Simulation summary

Task: estimate the r2SCAN result for Ge$_{3}$Pt$_{4}$Y$_{2}$Zn (P$\bar{4}$m2).
Answer: Y 4d contribution to N(E$_{F}$) in states per eV per Y atom 0.63, Pt 5d contribution to N(E$_{F}$) in states per eV per Pt atom 0.38, Zn 3d contribution to N(E$_{F}$) in states per eV per Zn atom 0.012, Ge 4s contribution to N(E$_{F}$) in states per eV per Ge atom 0.029 and Ge 4p contribution to N(E$_{F}$) in states per eV per Ge atom 0.34

Q: What does r2SCAN give for ScMgAuSn (Pmmm)?
A: The Sc 3d contribution to N(E$_{F}$) in states per eV per Sc atom is 0.77, the Au 5d contribution to N(E$_{F}$) in states per eV per Au atom is 0.10, the Sn 5s contribution to N(E$_{F}$) in states per eV per Sn atom is 0.016 and the Sn 5p contribution to N(E$_{F}$) in states per eV per Sn atom is 0.26.

Task: estimate the r2SCAN result for MgNbTeO6 (P-31c).
Answer: Nb 4d contribution to N(E$_{F}$) in states per eV per Nb atom 0.20, Te 5s contribution to N(E$_{F}$) in states per eV per Te atom 0.19, Te 5p contribution to N(E$_{F}$) in states per eV per Te atom 0.002 and O 2p contribution to N(E$_{F}$) in states per eV per O atom 0.055

Task: estimate the r2SCAN result for CGaMnY$_{2}$ (P4/mmm).
Answer: Y 4d contribution to N(E$_{F}$) in states per eV per Y atom 0.47, Mn 3d contribution to N(E$_{F}$) in states per eV per Mn atom 0.34, Ga 4s contribution to N(E$_{F}$) in states per eV per Ga atom 0.022, Ga 4p contribution to N(E$_{F}$) in states per eV per Ga atom 0.39 and C 2p contribution to N(E$_{F}$) in states per eV per C atom 0.11

Task: estimate the r2SCAN result for Ni7Si2Sb (I4/mmm).
Answer: Ni 3d contribution to N(E$_{F}$) in states per eV per Ni atom 0.47, Si 3p contribution to N(E$_{F}$) in states per eV per Si atom 0.27, Sb 5s contribution to N(E$_{F}$) in states per eV per Sb atom 0.043 and Sb 5p contribution to N(E$_{F}$) in states per eV per Sb atom 0.42

Task: estimate the r2SCAN result for FeMoTa$_{4}$ (P4/mmm).
Answer: Ta 5d contribution to N(E$_{F}$) in states per eV per Ta atom 0.49, Mo 4d contribution to N(E$_{F}$) in states per eV per Mo atom 0.45 and Fe 3d contribution to N(E$_{F}$) in states per eV per Fe atom 0.37

Task: estimate the r2SCAN result for Co$_{9}$Si$_{4}$Sm (I4/mcm).
Answer: Sm 5d contribution to N(E$_{F}$) in states per eV per Sm atom 0.37, Co 3d contribution to N(E$_{F}$) in states per eV per Co atom 0.35 and Si 3p contribution to N(E$_{F}$) in states per eV per Si atom 0.21

Task: estimate the r2SCAN result for Sr2AuIn5 (Cmcm).
Answer: Sr 4d contribution to N(E$_{F}$) in states per eV per Sr atom 0.39, Au 5d contribution to N(E$_{F}$) in states per eV per Au atom 0.046, In 5s contribution to N(E$_{F}$) in states per eV per In atom 0.056 and In 5p contribution to N(E$_{F}$) in states per eV per In atom 0.29

Q: What does r2SCAN give for Al$_{2}$V$_{6}$W (P$\bar{3}$1m)?
A: The V 3d contribution to N(E$_{F}$) in states per eV per V atom is 1.29, the W 5d contribution to N(E$_{F}$) in states per eV per W atom is 0.49 and the Al 3p contribution to N(E$_{F}$) in states per eV per Al atom is 0.24.

Q: What does r2SCAN give for InPt$_{7}$Sb$_{2}$ (I4/mmm)?
A: The Pt 5d contribution to N(E$_{F}$) in states per eV per Pt atom is 0.23, the In 5s contribution to N(E$_{F}$) in states per eV per In atom is 0.096, the In 5p contribution to N(E$_{F}$) in states per eV per In atom is 0.15, the Sb 5s contribution to N(E$_{F}$) in states per eV per Sb atom is 0.030 and the Sb 5p contribution to N(E$_{F}$) in states per eV per Sb atom is 0.27.

Task: estimate the r2SCAN result for MgWFe4 (F-43m).
Answer: W 5d contribution to N(E$_{F}$) in states per eV per W atom 0.68 and Fe 3d contribution to N(E$_{F}$) in states per eV per Fe atom 0.45

Task: estimate the r2SCAN result for Ag$_{2}$La$_{7}$Ru$_{2}$ (Cmmm).
Answer: La 5d contribution to N(E$_{F}$) in states per eV per La atom 1.07, La 4f contribution to N(E$_{F}$) in states per eV per La atom 0.096, Ru 4d contribution to N(E$_{F}$) in states per eV per Ru atom 0.28 and Ag 4d contribution to N(E$_{F}$) in states per eV per Ag atom 0.060

Task: estimate the r2SCAN result for Al$_{3}$PZr$_{5}$ (P6$_{3}$/mcm).
Answer: Zr 4d contribution to N(E$_{F}$) in states per eV per Zr atom 0.90, Al 3p contribution to N(E$_{F}$) in states per eV per Al atom 0.38 and P 3p contribution to N(E$_{F}$) in states per eV per P atom 0.15

Q: What does r2SCAN give for MoNb$_{3}$W$_{2}$ (Cmmm)?
A: The Nb 4d contribution to N(E$_{F}$) in states per eV per Nb atom is 0.38, the W 5d contribution to N(E$_{F}$) in states per eV per W atom is 0.50 and the Mo 4d contribution to N(E$_{F}$) in states per eV per Mo atom is 0.48.

Task: estimate the r2SCAN result for RhSc$_{6}$Zn$_{2}$ (Immm).
Answer: Sc 3d contribution to N(E$_{F}$) in states per eV per Sc atom 0.80, Rh 4d contribution to N(E$_{F}$) in states per eV per Rh atom 0.14 and Zn 3d contribution to N(E$_{F}$) in states per eV per Zn atom 0.014

Q: What does r2SCAN give for Os$_{3}$Th$_{7}$ (P6$_{3}$mc)?
A: The Th 6d contribution to N(E$_{F}$) in states per eV per Th atom is 0.81, the Th 5f contribution to N(E$_{F}$) in states per eV per Th atom is 0.23 and the Os 5d contribution to N(E$_{F}$) in states per eV per Os atom is 0.29.

Q: What does r2SCAN give for Ba$_{3}$Pd$_{4}$Zn$_{2}$ (C2/m)?
A: The Ba 5d contribution to N(E$_{F}$) in states per eV per Ba atom is 0.56, the Pd 4d contribution to N(E$_{F}$) in states per eV per Pd atom is 0.15 and the Zn 3d contribution to N(E$_{F}$) in states per eV per Zn atom is 0.008.

Q: What does r2SCAN give for IrRu$_{4}$Sc$_{5}$ (P4/mmm)?
A: The Sc 3d contribution to N(E$_{F}$) in states per eV per Sc atom is 0.37, the Ru 4d contribution to N(E$_{F}$) in states per eV per Ru atom is 0.63 and the Ir 5d contribution to N(E$_{F}$) in states per eV per Ir atom is 0.23.

Q: What does r2SCAN give for Cu2Sb (P4/nmm)?
A: The Cu 3d contribution to N(E$_{F}$) in states per eV per Cu atom is 0.097, the Sb 5s contribution to N(E$_{F}$) in states per eV per Sb atom is 0.029 and the Sb 5p contribution to N(E$_{F}$) in states per eV per Sb atom is 0.47.

Q: What does r2SCAN give for V4WMo4 (I4/mmm)?
A: The V 3d contribution to N(E$_{F}$) in states per eV per V atom is 0.68, the W 5d contribution to N(E$_{F}$) in states per eV per W atom is 0.52 and the Mo 4d contribution to N(E$_{F}$) in states per eV per Mo atom is 0.41.

Task: estimate the r2SCAN result for La$_{5}$NiSn$_{2}$ (Pbam).
Answer: La 5d contribution to N(E$_{F}$) in states per eV per La atom 0.73, La 4f contribution to N(E$_{F}$) in states per eV per La atom 0.056, Ni 3d contribution to N(E$_{F}$) in states per eV per Ni atom 0.27, Sn 5s contribution to N(E$_{F}$) in states per eV per Sn atom 0.005 and Sn 5p contribution to N(E$_{F}$) in states per eV per Sn atom 0.19

Q: What does r2SCAN give for Cu$_{4}$TiVZn$_{2}$ (P4/mmm)?
A: The Ti 3d contribution to N(E$_{F}$) in states per eV per Ti atom is 1.12, the V 3d contribution to N(E$_{F}$) in states per eV per V atom is 1.21, the Cu 3d contribution to N(E$_{F}$) in states per eV per Cu atom is 0.11 and the Zn 3d contribution to N(E$_{F}$) in states per eV per Zn atom is 0.009.

Task: estimate the r2SCAN result for Al$_{4}$Sc$_{4}$Y$_{5}$ (C2/m).
Answer: Y 4d contribution to N(E$_{F}$) in states per eV per Y atom 0.83, Sc 3d contribution to N(E$_{F}$) in states per eV per Sc atom 0.99 and Al 3p contribution to N(E$_{F}$) in states per eV per Al atom 0.31

Task: estimate the r2SCAN result for HfTaZn$_{4}$ (F$\bar{4}$3m).
Answer: Hf 5d contribution to N(E$_{F}$) in states per eV per Hf atom 0.85, Ta 5d contribution to N(E$_{F}$) in states per eV per Ta atom 1.33 and Zn 3d contribution to N(E$_{F}$) in states per eV per Zn atom 0.016